Simulation summary

The band of the rock of CH3 bonded to C (mixed with the C-C stretch of CH3 bonded to C; the 2nd highest in wavenumber of 3 such; 5 modes per cell) at the reacting site after the step O-H* + Mo(NtBu)2(NMe2)2 → O-Mo(NtBu)2(NMe2)* + HNMe2 on (101)-oriented alpha-cristobalite SiO2 with 4.9 Q3 Si-OH surface sites per nm² (simulation cell of 1.6 nm²) was studied in DFT (PBEsol) (remark: such values missed their lab check in r2SCAN+rVV10; the product may have lower forms), where its harmonic freq. (intensity-weighted avg.) equals 911 1/cm.